DFT (r2SCAN) run on ZrMoHfCN2 (No. 63) (remark: doubtful: the cell and its end members may not have kept one structure) finished: energy of mixing from Hf2ZrCN2 and Mo2ZrCN2 in the I4/mmm structure = -8.034 meV/atom